Task: estimate the HSEsol+SOC result for 2H-TaS$_{2}$ (#194) (+2.4% strain along the [1$\bar{1}$00] axis, no transverse cell relaxation).
Answer: density of electronic states g(E) within roughly 0.2 eV on either side of the Fermi level 0.521 states/eV per atom

Q: What does r2SCAN give for Ni$_{4}$Pt$_{4}$Fe (#139) ([100] axis strained uniaxially by -2.4%)?
A: The density of electronic states g(E) within roughly 0.2 eV on either side of the Fermi level is 0.599 states/eV per atom, the spin polarisation near the Fermi level is -49.15 % and the largest on-site spin moment is 3.270 μB.

Task: estimate the r²SCAN+SOC result for Zn$_{4}$Au$_{2}$Sc$_{3}$ (#12).
Answer: density of electronic states g(E) within roughly 0.2 eV on either side of the Fermi level 0.493 states/eV per atom

Q: What does TPSS give for NiPtZr$_{2}$Si$_{4}$ (#6) (+3% biaxial (100) strain at constant perpendicular cell length)?
A: The density of electronic states g(E) within roughly 0.2 eV on either side of the Fermi level is 0.551 states/eV per atom.